tetragonal Cu3MnSe4 in No. 121 by r2SCAN -> (ρλ)_max (worst transport axis) 16.6 ×10⁻¹⁶ Ω m², spin polarization of the current 97 %
orthorhombic MnOSe in No. 62 by r2SCAN+rVV10 -> electron occupation of the 3d subshell per manganese atom 5.1, band center ε_3d − E_VBM of occupied Mn states -3.84 eV, electron occupation of the 2p subshell per oxygen atom 4.9, band center ε_2p − E_VBM of occupied O states -4.51 eV, electron occupation of the 4p subshell per selenium atom 4.3, band center ε_4p − E_VBM of occupied Se states -3.13 eV
tetragonal CaCo2SiP in No. 107 by r2SCAN -> spectral position of the reflectivity minimum 460 nm, reflectance at the dip 36 %
orthorhombic Yb3GeO in No. 62 by HSE06 -> calculated Eg 0.00 eV
YAg2AsSe4 in P2/m by r2SCAN -> heat of formation -0.71 eV atom⁻¹
SrCaRhZn in R3m by r2SCAN+rVV10 -> (ρλ)_max (worst transport axis) 17.7 ×10⁻¹⁶ Ω m²
monoclinic CsCuScCl5 in No. 15 by r2SCAN+rVV10 shifted to the HSE06 gap -> refractive index at 589 nm at 27° to the c axis 1.84, refractive index n at 48° from [100] (λ = 589 nm) 1.93, refractive index for 589 nm light polarised parallel to the b-axis 1.96
Y4Bi3As in Cmmm by r2SCAN+rVV10 -> electron occupation of the 4d subshell per yttrium atom 1.9, electron occupation of the 6s subshell per bismuth atom 1.6, centre of gravity of the occupied Bi 6s states with respect to the Fermi energy -10.82 eV, electron occupation of the 6p subshell per bismuth atom 3.9, centre of gravity of the occupied Bi 6p states with respect to the Fermi energy -2.27 eV, electron occupation of the 4s subshell per arsenic atom 1.6
hexagonal Y10Sn3Sb3 in No. 189 by r2SCAN -> heat of formation -0.98 eV atom⁻¹
triclinic C30H24N4 in No. 2 by r2SCAN+rVV10 -> shortest H–N bond length 1.02 Å, shortest C–H bond length 1.08 Å, shortest C–N bond length 1.34 Å
monoclinic Ba6PN2F3 in No. 12 by r2SCAN+rVV10 -> single-crystal elastic constant C11 80.8 GPa, single-crystal elastic constant C12 29.0 GPa, single-crystal elastic constant C13 28.7 GPa, single-crystal elastic constant C22 85.7 GPa, single-crystal elastic constant C23 30.5 GPa, single-crystal elastic constant C33 55.2 GPa
SrEuAuSb in F-43m, 151Eu Mössbauer spectrum by r2SCAN+rVV10 -> δIS (Eu, rel. to EuF3) -10.1 mm/s, Eu Mössbauer quadrupole coupling constant e²qQ 0.00 mm/s